First-principles data

NaHg₂Cl₅ in P1, No. 1 | r2SCAN+rVV10 shifted to the HSE06 gap | onset of direct absorption at 1 per μm: 4.24 eV | calculated onset above band gap: 0.80 eV | onset of direct absorption at 10 per μm: 4.78 eV | direct absorption at 589 nm: 0.00 per μm | efficiency of an ideal solar cell 0.5 μm thick by direct absorption: 0.0 %
V-phase Ti₄Ni₄Si₇ | r2SCAN meta-GGA | elastic constant (C11): 343 GPa | elastic constant (C12): 120 GPa | elastic constant (C13): 96.3 GPa | elastic constant (C33): 350 GPa | elastic constant (C44): 102 GPa | elastic constant (C66): 115 GPa